Calculated properties

amorphous-phase GeSe, reaction Ge-Ge + H2 → Ge-H + H-Ge of one molecule with one Ge-Ge bond, at one 2.65 Å bond picked for a low transition state, with the attacked Ge bonded to 2 Se and 2 Ge, and the leaving Ge to 2 Se and 2 Ge at angles of 92°, 114° and 116° to the bond, in the product by r²SCAN+rVV10 (remark: a learned potential made the glass) → interatomic distance between the attacked and leaving germanium atoms 3.95 Å, distance between the attacked Ge and the attacking H of the molecule 1.53 Å, H–H separation between the attacking and transferring atoms of the molecule 1.70 Å, Ge(leaving)–H(transferred) distance 1.55 Å